compound & symmetry & system & method & ¹⁴N Fermi contact hyperfine constant [MHz] & ¹⁴N anisotropic hyperfine constant b (A∥ = a + 2b) [MHz] & ¹⁴N NQCC [MHz] & net spin within the atom's Voronoi cell [electrons] \\
\hline
wurtzite aluminum nitride & - & Li–O defect pair (LiAl–ON), charge 0, spin 1/2, about Cs symmetry, nucleus: N with 4 Al at 1.89 to 1.91 Å, 2.89 Å from the atom with the most spin, mean of 2 alike & PBEsol on HSE06 geometries & 2.28 & 2.64 & 0.25 & 0.050 \\
cubic BN (boron nitride) & F$\bar{4}$3m & Ti substitutional on B (TiB), charge 0, spin 1/2, about D2d symmetry, nucleus: N with 4 B at 1.54 to 1.57 Å, 3.99 Å from the atom with the most spin, mean of 8 alike & PBEsol on HSE06 geometries & 1.41 & 0.14 & -0.41 & 0.002 \\
wurtzite gallium nitride & P6$_{3}$mc & In–vacancy defect pair (InGa–VN), charge 0, spin 1/2, about Cs symmetry, nucleus: N with 4 Ga at 1.93 to 1.95 Å, 1.95 Å from the atom with the most spin & PBEsol on HSE06 geometries & 34.5 & 3.43 & -0.03 & 0.080 \\